| compound | space group | theory | result |
|---|---|---|---|
| ZrPtSn | F-43m | LDA | calculated smallest direct gap 1.586 eV |
| intermetallic W2IrNi | #47 | MACE-MPA-0 (machine-learned potential) | highest zone-centre vibration of the computed cell 182.2 cm⁻¹ |
| Hf3TiC2N2 | P-6m2 | PBEsol | energy of formation -1.24 eV/atom |
| potassium lanthanum lead fluoride KLaPbF6 | #143 | r2SCAN | energy of formation -3.54 eV/atom |